Simulation summary

individual Cu atom on the (211) surface of Mo | transition-state theory on RPBE with r2SCAN+rVV10's prefactor (remark: the same calculation in r2SCAN+rVV10 missed its lab check on barriers) | per-path rate constant for hopping in the direction with the second-lowest barrier at 25 °C: 0.020 s⁻¹ | per-path rate constant for hopping in the direction with the second-lowest barrier at 100 °C: 14 s⁻¹ | per-path rate constant for hopping in the direction with the second-lowest barrier at 250 °C: 24000 s⁻¹ | per-path rate constant for hopping in the direction with the second-lowest barrier at 400 °C: 1.5e+06 s⁻¹
single Bi adatom on clean NiSi(010) (Pnma setting with b as the shortest axis) | transition-state theory on rev-vdW-DF2 with r2SCAN+rVV10's prefactor (remark: the same calculation in r2SCAN+rVV10 missed its lab check on barriers; the thin slab distorts; the surface is metastable, as it has a lower form) | per-path rate constant for hopping in the direction with the second-lowest barrier at 25 °C: 100 s⁻¹ | per-path rate constant for hopping in the direction with the second-lowest barrier at 100 °C: 12000 s⁻¹ | per-path rate constant for hopping in the direction with the second-lowest barrier at 250 °C: 2.5e+06 s⁻¹ | per-path rate constant for hopping in the direction with the second-lowest barrier at 400 °C: 4.8e+07 s⁻¹
V adatom on bare RuAl(110) | transition-state theory on RPBE with rev-vdW-DF2's prefactor (remark: the same calculation in r2SCAN+rVV10 missed its lab check on barriers; functionals disagree on its spin) | per-path rate constant for hopping in the direction with the second-lowest barrier at 25 °C: 3.1e-06 s⁻¹ | per-path rate constant for hopping in the direction with the second-lowest barrier at 100 °C: 0.016 s⁻¹ | per-path rate constant for hopping in the direction with the second-lowest barrier at 250 °C: 270 s⁻¹ | per-path rate constant for hopping in the direction with the second-lowest barrier at 400 °C: 59000 s⁻¹
Pd/wurtzite ZnO(10-10) (single adatom, bare surface) | transition-state theory on HSE06//r2SCAN+rVV10 with r2SCAN+rVV10's prefactor (remark: the same calculation in r2SCAN+rVV10 missed its lab check on barriers) | per-path rate constant for hopping in the direction with the second-lowest barrier at 25 °C: 720 s⁻¹ | per-path rate constant for hopping in the direction with the second-lowest barrier at 100 °C: 54000 s⁻¹ | per-path rate constant for hopping in the direction with the second-lowest barrier at 250 °C: 7.5e+06 s⁻¹ | per-path rate constant for hopping in the direction with the second-lowest barrier at 400 °C: 1.1e+08 s⁻¹